Computed values

Formula; Symmetry; Functional; Result
Al₂TeSe₄; I4/m, tetragonal; GW (G₀W₀@r2SCAN); "calculated least direct gap 2.89 eV; quasiparticle weight at valence top 0.77; quasiparticle weight at conduction bottom 0.78; calculated band gap with spin-orbit coupling 2.42 eV; calculated least direct gap with spin-orbit coupling 2.78 eV"
La7OsCl12; R-3; HSE; calculated least direct gap 0.31 eV
Na₈Ti₅O₁₄; P1̄, triclinic; HSE; "calculated least direct gap 5.35 eV; calculated band gap with spin-orbit coupling 5.32 eV"
Ga₂HfF₆; P3̄m1, trigonal; HSE; "calculated least direct gap 3.61 eV; calculated band gap with spin-orbit coupling 2.55 eV; calculated least direct gap with spin-orbit coupling 3.56 eV"
KAu₂AsS₄; I222, orthorhombic; r2SCAN+rVV10; "calculated least direct gap 1.07 eV; calculated band gap with spin-orbit coupling 1.04 eV"
SrPdP2O7; Imma; HSE; "calculated least direct gap 2.55 eV; calculated band gap with spin-orbit coupling 2.55 eV"
Ba₃FeTa₂O₉; C2/m, monoclinic; HSE; "calculated least direct gap 2.63 eV; calculated band gap with spin-orbit coupling 2.34 eV"
C₁₄H₁₄N₂O₂S₂; P1̄, triclinic; HSE; "calculated least direct gap 3.95 eV; calculated band gap with spin-orbit coupling 3.95 eV"
Tl₂HfSnTe₄; P2/m, monoclinic; HSE; "calculated least direct gap 0.29 eV; calculated band gap with spin-orbit coupling 0.26 eV; calculated least direct gap with spin-orbit coupling 0.26 eV"
SrGeOS; Pbcm, orthorhombic; HSE; "calculated least direct gap 3.23 eV; calculated band gap with spin-orbit coupling 3.05 eV"
GaSiTe₃; C2/m, monoclinic; HSE; "calculated least direct gap 1.34 eV; calculated band gap with spin-orbit coupling 0.71 eV; calculated least direct gap with spin-orbit coupling 1.38 eV"
Rb₂PdI₂Br₂; Pmm2, orthorhombic; HSE; "calculated least direct gap 2.17 eV; calculated band gap with spin-orbit coupling 1.82 eV; calculated least direct gap with spin-orbit coupling 2.06 eV"
C₂₄H₃₀F₈N₂O₆; P1̄, triclinic; HSE; "calculated least direct gap 5.12 eV; calculated band gap with spin-orbit coupling 5.10 eV"
Cs3BiBr6; P42/m; r2SCAN+rVV10; "calculated least direct gap 3.88 eV; calculated band gap with spin-orbit coupling 2.79 eV"
Sr2GaSbTe5; Cmc21; HSE; "calculated least direct gap 1.27 eV; calculated band gap with spin-orbit coupling 0.81 eV; calculated least direct gap with spin-orbit coupling 1.12 eV"
Fr₂KMn₂F₇; I4/mmm, tetragonal; r2SCAN+U; "calculated least direct gap 3.83 eV; calculated band gap with spin-orbit coupling 3.80 eV"